DFT results

Task: estimate the DFT (LDA) result for the (112̄0) surface plane of NbTaN₂ (P6̄m2, hexagonal) (film 5.8 angstroms in thickness).
Answer: surface energy 3.5 J/m2

Q: What does RPBE give for the (0 1 0) surface plane of Sn₄Cu₃Au (C2/m, monoclinic) (film 10.5 angstroms in thickness) (remark: doubtful: it includes the strain energy of another functional's geometry)?
A: The surface energy is 0.7 J/m2.

Task: estimate the DFT-PBE result for the (1 0 0) surface plane of cassiterite (SnO₂) (film 4.8 angstroms in thickness).
Answer: surface energy 1.1 J/m2

Q: What does DFT-PBEsol give for the (0 1 0) surface plane of MoTi (Cmmm, orthorhombic) (film 13.8 angstroms in thickness) (remark: doubtful: it includes the strain energy of another functional's geometry)?
A: The surface energy is 2.4 J/m2.